With r²SCAN on r²SCAN+rVV10 geometries, we obtain for an O atom (bonded to C; one of 3 alike) of intact adsorbed dicobalt hexacarbonyl tert-butylacetylene on OH-terminated m-HfO<sub>2</sub>(-111) (terminal OH: 2.3 nm⁻², bridging OH: 2.3 nm⁻²) (adsorption density 0.76 nm⁻²) (remark: less sure, as electrons probably drifted into a level that the hole pulls down) a Bader charge of O with the core hole (hole charge included) of -0.69 e and a gain in QTAIM electron population of the adsorbate due to the core hole (exaggerates the charge transfer) of 0.12.